First-principles data

r2SCAN+U run on BaEr₂NiO₅ in Immm finished: elastic constant (C44) = 65.2 GPa, elastic constant (C55) = 108 GPa, elastic constant (C66) = 48.9 GPa
r2SCAN run on Ca₃RhSi₃ in Cmcm finished: elastic constant (C44) = 51.5 GPa, elastic constant (C55) = 69.5 GPa, elastic constant (C66) = 30.9 GPa